Calculated properties

Compound, System, Method, Remark, Result
substitutional N on an O site near the amorphous HfO2/amorphous InGaZn4O7 interface, "interface 2, depth 6.5 Å into a-InGaZn4O7, CN(Ga) = 1, CN(In) = 1, CN(Zn) = 2", HSE06, one site in one model; this method missed its lab check, "14N isotropic hyperfine interaction at the main spin-bearing atom, charge state +2 34.2 MHz"
Al2O3/Al0.25Ga0.75N(0001) interface with a nearby aluminum vacancy, "4.1-Å depth in Al0.25Ga0.75N relative to interface 2, (000-1) (N-polar) Al0.25Ga0.75N face adjoining Al2O3, bonded to 4 N atoms", HSE06, one site in one model; this method missed its lab check, "14N isotropic hyperfine interaction at the main spin-bearing atom, charge state 0 12.4 MHz"